{"compound": "a-InGaZnO4 model prepared by cooling at 270 K/ps", "system": "O atom (neighbours Ga at 1.87 Å (which has 3 O), Zn at 2.04 Å (4 O), In at 2.18 Å (5 O), In at 2.29 Å (6 O); 3.25 Å from the defect) at an O vacancy (charge 0; the missing O was bonded to 1 In and 2 Ga; nearest metals Ga at 1.7 Å, In at 2.0 Å, Ga at 2.1 Å, Ga at 3.0 Å and Zn at 3.3 Å), broadening of 1 eV, energy axis shifted so the ZnO peak matches experiment", "method": "r²SCAN with a full core hole", "remark": "not checked against measurements; a learned potential made the glass", "maximum cross-section σ_max of the 1st of 3 O K-edge absorption peaks [Mb]": 0.65, "O K-edge XAS peak cross-section (peak 2 of 3) [Mb]": 0.91, "maximum cross-section of the 3rd of 3 peaks in the O K-edge absorption spectrum [Mb]": 0.91}